Calculated properties

Q: What does PBE+U give for Ag2Cr3NbO8 in R-3m?
A: The average volume per atom is 12.5 Å³/atom.